Relaxed structures from a DFT study of interstitial Zn at the Al core of the 30° Shockley partial in AlSb (F-43m)

They can include metastable forms and reference structures, such as a clean host or a free molecule. Learned potentials proposed many of the starting structures, and made any amorphous part.

The defect in the perfect supercell (Al288Sb288Zn, charge +2), relaxed in r2SCAN:
577
Lattice="22.7057 -21.4071 0 22.7057 21.4071 0 0 0 17.4789" pbc="T T T"
Sb 22.706 -18.727 0
Al 25.228 -17.837 0.001
Sb 17.661 -15.158 0
Sb 25.226 -15.16 0
Al 20.183 -14.266 0
Al 27.746 -14.271 0.003
Sb 12.615 -11.592 0
Sb 20.182 -11.591 0
Sb 27.739 -11.594 0.001
Al 15.138 -10.7 0
Al 22.702 -10.698 0
Al 30.249 -10.69 0.025
Sb 15.137 -8.025 0
Sb 22.703 -8.023 0
Al 10.094 -7.134 0
Al 17.659 -7.133 0
Al 25.222 -7.127 0.001
Al 32.783 -7.121 0.038
Sb 10.092 -4.458 0
Sb 17.659 -4.457 0
Sb 25.224 -4.453 0
Sb 40.367 -4.451 0.005
Al 5.052 -3.563 0
Al 12.615 -3.57 0
Al 20.18 -3.565 0
Al 27.741 -3.557 0.002
Al 35.304 -3.542 0.025
Sb 5.047 -0.887 0
Sb 12.614 -0.892 0
Sb 20.182 -0.889 0
Sb 27.748 -0.884 0
Sb 35.319 -0.875 0.001
Sb 42.89 -0.886 0.001
Al 0.005 0.006 0
Al 7.571 0 0
Al 15.137 -0.008 0.002
Al 22.704 0.003 0
Al 30.269 0.009 0.001
Al 37.846 0.013 0.003
Sb 7.568 2.68 0.001
Sb 15.139 2.672 0.004
Sb 22.707 2.679 0.001
Sb 30.274 2.682 0
Sb 37.844 2.684 0
Al 10.092 3.56 0.002
Al 25.23 3.572 0
Al 32.796 3.575 0
Al 40.368 3.576 0
Sb 10.089 6.247 0.006
Sb 25.231 6.247 0.001
Sb 32.798 6.249 0
Al 27.755 7.14 0
Al 35.321 7.14 0
Sb 12.613 9.816 0
Sb 27.754 9.815 0
Al 30.278 10.707 0
Sb 15.139 13.387 0.001
Sb 22.715 13.385 0.004
Sb 30.276 13.382 0
Al 25.241 14.279 0.002
Sb 25.233 16.953 0
Al 20.195 17.849 0.002
Al 15.185 10.676 0.087
Al 21.446 -17.833 2.185
Sb 21.444 -15.159 2.184
Sb 29.009 -15.162 2.186
Al 16.399 -14.266 2.185
Al 23.965 -14.267 2.185
Sb 16.399 -11.591 2.185
Sb 23.963 -11.591 2.185
Sb 31.534 -11.598 2.186
Al 11.354 -10.701 2.185
Al 18.921 -10.699 2.185
Al 26.481 -10.697 2.189
Al 34.038 -10.674 2.213
Sb 11.353 -8.025 2.185
Sb 18.92 -8.024 2.185
Sb 26.488 -8.022 2.183
Sb 34.044 -8.013 2.207
Al 13.876 -7.135 2.185
Al 21.441 -7.131 2.184
Al 29.005 -7.123 2.188
Al 36.551 -7.119 2.213
Sb 6.309 -4.457 2.185
Sb 13.875 -4.458 2.185
Sb 21.442 -4.455 2.185
Sb 29.007 -4.451 2.185
Sb 36.588 -4.451 2.186
Al 8.832 -3.568 2.185
Al 16.398 -3.569 2.186
Al 23.962 -3.562 2.185
Al 31.525 -3.558 2.189
Al 39.111 -3.552 2.193
Sb 1.264 -0.886 2.185
Sb 8.829 -0.891 2.185
Sb 16.398 -0.891 2.187
Sb 23.965 -0.887 2.185
Sb 31.534 -0.886 2.183
Sb 39.107 -0.882 2.186
Al 3.788 0.004 2.185
Al 11.352 -0.005 2.185
Al 18.92 0.001 2.184
Al 26.486 0.007 2.185
Al 34.054 0.013 2.189
Al 41.632 0.01 2.186
Sb 3.784 2.68 2.185
Sb 11.35 2.674 2.187
Sb 18.921 2.681 2.184
Sb 26.49 2.682 2.185
Sb 34.059 2.684 2.185
Sb 41.628 2.683 2.185
Al 6.306 3.567 2.186
Al 13.87 3.56 2.184
Al 21.445 3.569 2.184
Al 29.012 3.574 2.185
Al 36.582 3.576 2.185
Sb 13.871 6.247 2.189
Sb 21.447 6.247 2.185
Sb 29.014 6.248 2.185
Sb 36.582 6.249 2.185
Al 8.823 7.131 2.193
Al 16.4 7.106 2.189
Al 23.972 7.14 2.184
Al 31.537 7.14 2.185
Sb 16.436 9.79 2.247
Sb 23.967 9.815 2.184
Sb 31.537 9.815 2.185
Al 18.955 10.718 2.189
Al 26.494 10.708 2.183
Sb 18.921 13.39 2.189
Sb 26.494 13.383 2.187
Al 21.455 14.285 2.184
Al 29.018 14.275 2.185
Sb 21.449 16.957 2.187
Al 23.976 17.848 2.185
Sb 22.707 -18.725 4.369
Al 25.229 -17.835 4.37
Sb 17.661 -15.158 4.369
Sb 25.227 -15.159 4.369
Al 20.183 -14.266 4.37
Al 27.747 -14.269 4.371
Sb 12.615 -11.592 4.37
Sb 20.183 -11.591 4.37
Sb 27.75 -11.593 4.368
Al 15.137 -10.7 4.369
Al 22.703 -10.698 4.371
Al 30.267 -10.696 4.374
Sb 15.137 -8.025 4.369
Sb 22.704 -8.023 4.369
Sb 30.264 -8.022 4.372
Al 10.093 -7.134 4.37
Al 17.659 -7.133 4.37
Al 25.223 -7.128 4.369
Al 32.774 -7.114 4.391
Sb 10.092 -4.458 4.369
Sb 17.659 -4.456 4.37
Sb 25.225 -4.454 4.37
Sb 32.793 -4.446 4.372
Sb 40.372 -4.447 4.373
Al 5.05 -3.564 4.37
Al 12.614 -3.569 4.37
Al 20.18 -3.564 4.369
Al 27.743 -3.558 4.371
Al 35.315 -3.556 4.374
Sb 5.046 -0.889 4.37
Sb 12.613 -0.892 4.37
Sb 20.181 -0.887 4.369
Sb 27.749 -0.885 4.37
Sb 35.322 -0.885 4.368
Sb 42.892 -0.882 4.37
Al 0.005 0.008 4.37
Al 7.569 -0.001 4.37
Al 15.134 -0.001 4.369
Al 22.703 0.004 4.37
Al 30.27 0.008 4.369
Al 37.844 0.011 4.371
Sb 7.566 2.676 4.37
Sb 15.135 2.68 4.37
Sb 22.705 2.68 4.37
Sb 30.274 2.682 4.369
Sb 37.844 2.683 4.369
Al 10.087 3.562 4.372
Al 17.66 3.562 4.371
Al 25.228 3.573 4.369
Al 32.797 3.574 4.371
Al 40.368 3.575 4.37
Sb 10.086 6.241 4.373
Sb 17.665 6.242 4.376
Sb 25.229 6.248 4.37
Sb 32.798 6.248 4.37
Al 12.603 7.13 4.375
Al 20.189 7.136 4.37
Al 27.754 7.14 4.37
Al 35.321 7.14 4.37
Sb 12.611 9.81 4.371
Sb 20.191 9.814 4.376
Sb 27.752 9.815 4.369
Al 15.123 10.719 4.393
Al 22.716 10.711 4.371
Al 30.277 10.707 4.369
Sb 15.143 13.39 4.372
Sb 22.706 13.386 4.37
Sb 30.275 13.382 4.37
Al 17.666 14.291 4.375
Al 25.234 14.278 4.369
Sb 25.231 16.953 4.37
Al 20.192 17.853 4.371
Al 21.447 -17.832 6.554
Sb 21.445 -15.158 6.554
Sb 29.008 -15.163 6.554
Al 16.399 -14.266 6.554
Al 23.966 -14.267 6.554
Sb 16.399 -11.592 6.554
Sb 23.968 -11.591 6.554
Sb 31.53 -11.595 6.554
Al 11.354 -10.701 6.554
Al 18.92 -10.699 6.554
Al 26.488 -10.698 6.554
Al 34.043 -10.695 6.555
Sb 11.354 -8.025 6.554
Sb 18.922 -8.024 6.554
Sb 26.483 -8.023 6.554
Sb 34.058 -8.022 6.554
Al 13.876 -7.135 6.554
Al 21.443 -7.13 6.554
Al 28.997 -7.125 6.554
Al 36.573 -7.116 6.555
Sb 6.308 -4.457 6.554
Sb 13.875 -4.458 6.554
Sb 21.442 -4.454 6.554
Sb 29.008 -4.452 6.554
Sb 36.584 -4.447 6.554
Al 8.832 -3.568 6.554
Al 16.396 -3.566 6.554
Al 23.962 -3.562 6.554
Al 31.525 -3.55 6.554
Al 39.107 -3.551 6.554
Sb 1.264 -0.886 6.554
Sb 8.829 -0.891 6.554
Sb 16.396 -0.887 6.554
Sb 23.965 -0.886 6.554
Sb 31.534 -0.88 6.554
Sb 39.107 -0.881 6.554
Al 3.787 0.004 6.554
Al 11.351 -0.004 6.554
Al 18.92 -0.001 6.554
Al 26.486 0.007 6.554
Al 34.057 0.007 6.554
Al 41.632 0.011 6.554
Sb 3.783 2.679 6.554
Sb 11.351 2.674 6.554
Sb 18.922 2.676 6.554
Sb 26.489 2.682 6.554
Sb 34.06 2.68 6.554
Sb 41.629 2.684 6.554
Al 6.305 3.567 6.554
Al 13.871 3.563 6.555
Al 21.445 3.569 6.554
Al 29.012 3.573 6.554
Al 36.582 3.575 6.554
Sb 13.873 6.244 6.555
Sb 21.447 6.247 6.554
Sb 29.013 6.248 6.554
Sb 36.583 6.249 6.554
Al 8.821 7.134 6.554
Al 16.394 7.133 6.555
Al 23.971 7.14 6.554
Al 31.536 7.14 6.554
Sb 16.406 9.812 6.554
Sb 23.972 9.816 6.554
Sb 31.536 9.815 6.554
Al 18.928 10.715 6.554
Al 26.497 10.709 6.554
Sb 18.925 13.388 6.554
Sb 26.489 13.384 6.554
Al 21.452 14.283 6.554
Al 29.015 14.275 6.554
Sb 21.449 16.956 6.554
Al 23.974 17.847 6.554
Sb 22.707 -18.725 8.739
Al 25.229 -17.835 8.739
Sb 17.661 -15.158 8.739
Sb 25.227 -15.159 8.739
Al 20.183 -14.266 8.739
Al 27.747 -14.269 8.738
Sb 12.615 -11.592 8.739
Sb 20.182 -11.591 8.739
Sb 27.75 -11.593 8.741
Al 15.137 -10.7 8.739
Al 22.703 -10.698 8.738
Al 30.267 -10.696 8.735
Sb 15.137 -8.025 8.739
Sb 22.704 -8.023 8.74
Sb 30.264 -8.022 8.737
Al 10.093 -7.134 8.739
Al 17.659 -7.133 8.739
Al 25.223 -7.128 8.74
Al 32.774 -7.114 8.717
Sb 10.092 -4.458 8.739
Sb 17.659 -4.457 8.738
Sb 25.225 -4.454 8.739
Sb 32.793 -4.446 8.737
Sb 40.372 -4.447 8.736
Al 5.05 -3.564 8.739
Al 12.614 -3.569 8.739
Al 20.18 -3.564 8.739
Al 27.743 -3.558 8.737
Al 35.315 -3.556 8.735
Sb 5.046 -0.889 8.739
Sb 12.613 -0.892 8.739
Sb 20.181 -0.887 8.74
Sb 27.749 -0.885 8.739
Sb 35.322 -0.885 8.74
Sb 42.892 -0.883 8.739
Al 0.005 0.008 8.739
Al 7.569 -0.001 8.739
Al 15.134 -0.001 8.74
Al 22.703 0.004 8.739
Al 30.27 0.008 8.74
Al 37.844 0.011 8.738
Sb 7.566 2.676 8.739
Sb 15.135 2.68 8.74
Sb 22.705 2.681 8.739
Sb 30.274 2.682 8.74
Sb 37.844 2.683 8.739
Al 10.087 3.562 8.737
Al 17.66 3.562 8.738
Al 25.228 3.573 8.739
Al 32.796 3.574 8.738
Al 40.368 3.575 8.739
Sb 10.086 6.241 8.736
Sb 17.665 6.241 8.733
Sb 25.229 6.248 8.739
Sb 32.798 6.248 8.738
Al 12.603 7.13 8.734
Al 20.189 7.136 8.739
Al 27.754 7.14 8.739
Al 35.321 7.14 8.739
Sb 12.611 9.809 8.738
Sb 20.192 9.814 8.732
Sb 27.752 9.815 8.74
Al 15.123 10.719 8.715
Al 22.717 10.711 8.738
Al 30.277 10.707 8.74
Sb 15.143 13.39 8.738
Sb 22.706 13.386 8.74
Sb 30.275 13.382 8.738
Al 17.667 14.291 8.734
Al 25.233 14.278 8.74
Sb 25.231 16.953 8.739
Al 20.192 17.853 8.737
Al 21.446 -17.833 10.924
Sb 21.444 -15.159 10.924
Sb 29.009 -15.162 10.923
Al 16.399 -14.266 10.924
Al 23.965 -14.267 10.923
Sb 16.399 -11.591 10.924
Sb 23.963 -11.591 10.923
Sb 31.534 -11.597 10.923
Al 11.354 -10.701 10.924
Al 18.921 -10.699 10.924
Al 26.48 -10.697 10.92
Al 34.038 -10.674 10.897
Sb 11.353 -8.025 10.924
Sb 18.92 -8.024 10.924
Sb 26.488 -8.022 10.926
Sb 34.044 -8.012 10.902
Al 13.876 -7.135 10.924
Al 21.441 -7.131 10.924
Al 29.005 -7.122 10.92
Al 36.551 -7.119 10.896
Sb 6.309 -4.457 10.924
Sb 13.875 -4.458 10.924
Sb 21.442 -4.455 10.924
Sb 29.006 -4.451 10.924
Sb 36.588 -4.451 10.923
Al 8.832 -3.568 10.924
Al 16.398 -3.569 10.923
Al 23.962 -3.562 10.923
Al 31.524 -3.558 10.92
Al 39.111 -3.553 10.916
Sb 1.264 -0.886 10.924
Sb 8.829 -0.891 10.924
Sb 16.398 -0.891 10.922
Sb 23.965 -0.886 10.924
Sb 31.534 -0.886 10.926
Sb 39.107 -0.882 10.923
Al 3.788 0.004 10.924
Al 11.352 -0.005 10.924
Al 18.92 0.001 10.925
Al 26.486 0.007 10.923
Al 34.054 0.013 10.92
Al 41.632 0.01 10.923
Sb 3.784 2.68 10.924
Sb 11.35 2.674 10.922
Sb 18.921 2.681 10.925
Sb 26.49 2.682 10.924
Sb 34.059 2.685 10.923
Sb 41.628 2.683 10.924
Al 6.306 3.567 10.923
Al 13.87 3.56 10.925
Al 21.445 3.569 10.925
Al 29.012 3.574 10.924
Al 36.582 3.576 10.923
Sb 13.87 6.248 10.921
Sb 21.447 6.247 10.924
Sb 29.014 6.248 10.924
Sb 36.582 6.249 10.924
Al 8.823 7.131 10.916
Al 16.401 7.105 10.92
Al 23.972 7.14 10.925
Al 31.537 7.14 10.923
Sb 16.438 9.789 10.86
Sb 23.968 9.816 10.925
Sb 31.537 9.815 10.924
Al 18.956 10.718 10.919
Al 26.494 10.708 10.925
Sb 18.921 13.389 10.921
Sb 26.494 13.383 10.922
Al 21.454 14.285 10.925
Al 29.018 14.275 10.923
Sb 21.449 16.956 10.922
Al 23.976 17.848 10.924
Al 15.189 10.673 13.019
Sb 22.705 -18.727 13.108
Al 25.228 -17.837 13.108
Sb 17.66 -15.158 13.109
Sb 25.225 -15.16 13.108
Al 20.183 -14.266 13.109
Al 27.745 -14.271 13.106
Sb 12.615 -11.592 13.109
Sb 20.182 -11.591 13.109
Sb 27.738 -11.594 13.107
Al 15.138 -10.7 13.108
Al 22.702 -10.698 13.108
Al 30.248 -10.69 13.084
Sb 15.137 -8.025 13.109
Sb 22.703 -8.023 13.109
Sb 30.27 -8.018 13.114
Al 10.094 -7.134 13.109
Al 17.659 -7.133 13.109
Al 25.222 -7.127 13.108
Al 32.783 -7.121 13.071
Sb 10.092 -4.458 13.109
Sb 17.659 -4.457 13.109
Sb 25.223 -4.453 13.109
Sb 32.791 -4.452 13.113
Sb 40.367 -4.452 13.103
Al 5.052 -3.563 13.109
Al 12.615 -3.57 13.109
Al 20.18 -3.565 13.109
Al 27.741 -3.557 13.107
Al 35.304 -3.542 13.084
Sb 5.047 -0.887 13.109
Sb 12.614 -0.892 13.109
Sb 20.182 -0.888 13.109
Sb 27.748 -0.884 13.109
Sb 35.319 -0.874 13.107
Sb 42.889 -0.886 13.108
Al 0.004 0.005 13.108
Al 7.571 0.001 13.108
Al 15.137 -0.008 13.107
Al 22.704 0.003 13.109
Al 30.269 0.009 13.108
Al 37.846 0.013 13.105
Sb 7.568 2.68 13.108
Sb 15.139 2.672 13.105
Sb 22.707 2.679 13.108
Sb 30.274 2.682 13.109
Sb 37.844 2.684 13.108
Al 10.092 3.56 13.107
Al 17.66 3.562 13.113
Al 25.23 3.572 13.109
Al 32.796 3.575 13.108
Al 40.368 3.576 13.108
Sb 10.089 6.247 13.104
Sb 17.666 6.249 13.112
Sb 25.231 6.248 13.108
Sb 32.798 6.249 13.109
Al 12.618 7.098 13.121
Al 20.194 7.133 13.111
Al 27.755 7.14 13.109
Al 35.321 7.14 13.109
Sb 12.614 9.816 13.108
Sb 20.185 9.811 13.111
Sb 27.754 9.815 13.109
Al 22.717 10.711 13.113
Al 30.278 10.707 13.109
Sb 15.138 13.385 13.108
Sb 22.715 13.385 13.105
Sb 30.276 13.382 13.108
Al 17.701 14.287 13.121
Al 25.241 14.279 13.107
Sb 25.233 16.953 13.108
Al 20.195 17.848 13.107
Al 21.447 -17.833 15.294
Sb 21.444 -15.158 15.294
Sb 29.002 -15.165 15.294
Al 16.399 -14.266 15.294
Al 23.965 -14.267 15.294
Sb 16.399 -11.592 15.293
Sb 23.964 -11.591 15.294
Sb 31.458 -11.619 15.293
Al 11.355 -10.701 15.294
Al 18.92 -10.699 15.294
Al 26.481 -10.695 15.294
Al 33.953 -10.736 15.294
Sb 11.353 -8.025 15.294
Sb 18.92 -8.024 15.294
Sb 26.485 -8.021 15.294
Sb 34.058 -8.023 15.294
Al 13.876 -7.135 15.294
Al 21.441 -7.131 15.294
Al 28.999 -7.119 15.294
Al 36.582 -7.021 15.295
Sb 6.309 -4.457 15.294
Sb 13.875 -4.458 15.294
Sb 21.441 -4.455 15.294
Sb 29.004 -4.449 15.294
Sb 36.582 -4.374 15.294
Al 8.832 -3.569 15.294
Al 16.398 -3.569 15.294
Al 23.961 -3.562 15.294
Al 31.52 -3.554 15.294
Al 39.135 -3.542 15.294
Sb 1.264 -0.885 15.294
Sb 8.828 -0.892 15.294
Sb 16.398 -0.891 15.294
Sb 23.965 -0.887 15.294
Sb 31.533 -0.883 15.294
Sb 39.107 -0.875 15.294
Al 3.788 0.004 15.294
Al 11.351 -0.009 15.294
Al 18.921 -0.003 15.294
Al 26.486 0.007 15.294
Al 34.053 0.012 15.294
Al 41.635 0.012 15.294
Sb 3.783 2.679 15.294
Sb 11.347 2.671 15.294
Sb 18.924 2.677 15.294
Sb 26.49 2.681 15.294
Sb 34.058 2.684 15.294
Sb 41.629 2.684 15.294
Al 13.874 3.532 15.294
Al 6.305 3.564 15.294
Al 21.448 3.566 15.294
Al 29.012 3.573 15.294
Al 36.582 3.575 15.294
Sb 13.875 6.217 15.295
Sb 21.451 6.244 15.294
Sb 29.014 6.248 15.294
Sb 36.582 6.249 15.294
Al 8.821 7.105 15.294
Al 16.385 7.101 15.294
Al 23.976 7.138 15.294
Al 31.537 7.14 15.294
Sb 16.397 9.819 15.294
Sb 23.973 9.814 15.294
Sb 31.537 9.815 15.294
Al 18.955 10.734 15.294
Al 26.498 10.709 15.294
Zn 13.869 11.603 15.288
Sb 18.951 13.396 15.294
Sb 26.493 13.384 15.294
Al 21.483 14.291 15.294
Al 29.018 14.275 15.294
Sb 21.451 16.96 15.294
Al 23.979 17.85 15.294
Sb 30.27 -8.018 17.474
Sb 32.791 -4.452 17.474
Al 17.66 3.562 17.475
Sb 17.666 6.249 17.477
Al 12.618 7.099 17.469
Al 20.194 7.133 17.477
Sb 20.185 9.811 17.477
Al 22.717 10.711 17.475
Al 17.701 14.288 17.468
